Simulation summary

Within SCAN, trigonal platinum nickel silicide PtNi2Si6 [P-3m1] is found to have a density of states within about 0.2 eV of the Fermi level of 0.262 states/eV per atom.
Within PBEsol, tetragonal Al5P3As2 [I-4m2] is found to have a volume of 21.4 Å³ per atom.
Within rVV10+U, KLaTi2O6 [Amm2] is found to have a volume of 12.4 Å³ per atom.
Within PBE, Tl3AsSe2S [Cm] (+0.8% uniaxial strain along [001]) (remark: doubtful) is found to have a mean electronic relative permittivity of 9.552 and a long-wavelength refractive index (mean over directions) of 3.091.
Within PBE, WPdGe [P-62m] is found to have a density of states within about 0.2 eV of the Fermi level of 0.697 states/eV per atom.
cubic scandium chloride ScCl2 [Fm-3m] was studied in PBE, where its density of states within about 0.2 eV of the Fermi level equals 1.940 states/eV per atom and its mean Fermi velocity equals 1.121 10⁵ m/s.
cubic perovskite BaTiO3 (biaxially strained by +1.6% in the (001) plane, cell otherwise fixed) was studied in r²SCAN, where its calculated band gap equals 2.11 eV. Experiment gives unstrained BaTiO3 (Pm-3m) a band gap of 3.41 eV (thermal gap from high-temperature equilibrium conductivity (above 600 C), conductivity minimum vs PO2).
trigonal Cd4Zn2S3Se3 [P3m1] was studied in PBE, where its hole mass (harmonic mean over directions) equals 0.306 m_e.